Simulation summary

We ran HSE06 hybrid DFT on a neutral P vacancy (site 4 of 8) in In6GaAlP8 in R3m (48-atom cell) (remark: doubtful: a hybrid seldom loses a moment, so this one has probably kept a false state from its start) and found that its calculated widest gap near the Fermi level is 0.759 eV, its calculated gap between filled and empty levels is 0.000 eV, its net spin moment of the cell is 0.000 μB and its largest spin moment on one atom is 0.000 μB.
When GdLaO₂ in R3̄m is calculated with HSE06 hybrid DFT, the calculated band gap is 0.00 eV.
When a neutral Ag antisite on the Ga site (Ag_Ga) in AgBaGaMg₂ in I4mm (25 atoms per supercell, pure elements as reference) is calculated with HSE06 hybrid DFT (remark: doubtful: it includes the strain energy of another functional's geometry), the formation energy is 0.45 eV.
When an Au₂MgYZn₂(112̄0) slab in P3̄m1 (t_film = 4.4 Å) is calculated with r2SCAN meta-GGA, the work function is 4.13 eV.